Within r²SCAN+rVV10, the (101̄4) surface plane of Ba₂CuO₂Cl [R3̄m] is found to have a valence band maximum below the vacuum level of 3.5 eV.
Within r²SCAN+rVV10, the (0001) surface of CsPaO3 [R-3] is found to have a valence band maximum below the vacuum level of 4.1 eV.
Within r²SCAN, the (111) surface of antifluorite Mg2Sn [Fm-3m] is found to have a valence band maximum below the vacuum level of 3.4 eV.
Within r²SCAN, the (201) surface plane of TaON [P2₁3] is found to have a valence band maximum below the vacuum level of 6.4 eV.